crystal, symmetry, case, experimental value, method, calculated band gap [eV]
ZrSe, P6̄2m, -, -, HSE06 hybrid DFT, 0.00
36H-SiC, -, strained +6.75% in shear between [0001] and [112̄0], "unstrained SiC (α, P63mc): band gap 3.0 eV (300 K)", HSE06 hybrid DFT, 2.24
C₂H₈MgN₂O₄S₂, P2₁/c, -, -, r2SCAN+rVV10, 4.66
K4CdAs2, R-3m, -, -, HISS, 1.40
ZrSnPtSe₆, R3, P = 1 GPa, -, HSEsol, 1.03
In6AsN5, P31m, -, -, PBEsol0, 1.07
CrNi₃S₆, R3̄, lattice parameters set to CrMn₃S₆ values, -, HSE06 hybrid DFT, 0.00
Ag2BiGaS4, I-42m, on the lattice of Ag2InGaS4, -, WC, 0.54
IrPtNi₃Al₅, P4mm, -, -, HSEsol, 0.00
InSiTe3, P-31m, +1.5% shear strain between [11-20] and [1-100], -, HSE03, 0.79
Y₄C₃, I4̄3d, P = 4.5 GPa, -, PBE0, 1.57
V3Fe2, C2/m, -, -, r2SCAN+rVV10, 0.00
HfVW₂N₂, Amm2, -, -, HSE06 hybrid DFT, 0.00
NiCu₆Al, P4/mmm, -, -, WC, 0.00
HfSi₃C₄, Amm2, "Imm2 ordered phase, 42% dissimilar pairs", -, HSE06 hybrid DFT, 1.85
C₁₈H₁₄N₂S₄, P2₁/c, -, -, DD-r2SCANH, 3.88
LaPdZn, Pnma, -, -, HSE12s, 0.00
NbMoCr₃C₂, Cm, +1% axial strain in the [001] direction, -, HSEsol, 0.00
Cr₃P₂, P4/mbm, -, -, DFT (PBEsol), 0.00
MgTi₃C, Pm3̄m, lattice parameters set to MgZr₃C values, -, DFT-LDA, 0.00
SiBr4, C2/c, -, -, HSE06+D3, 5.51
Ga₆NP₄As, P3m1, P = 10 GPa, -, sX-LDA, 0.00
Mg₄La₂AuAg, Amm2, biaxially strained by +1.2% in the (010) plane, -, r2SCAN meta-GGA, 0.00
MgZn₂Cl₆, C2/m, -, -, PBE0, 6.67